formula, system, theory, remark, activation energy (Ea) relative to the adsorbed reactant state [eV], activation energy of the reverse reaction from the separately adsorbed products [eV], "change in apparent activation energy relative to the clean surface, both measured from the gas phase [eV]"
COH* → OH* + C* on O-precovered Ru(0001) (9.8 O/nm²), slab area 1.02 × 10⁻¹⁴ cm² per cell, optB88-vdW//rev-vdW-DF2, "the same calculation in rev-vdW-DF2 missed its lab check on clean surfaces' barriers; the barrier may be too high, as the path starts above the reactants' lowest state", 2.22, 1.10, 1.53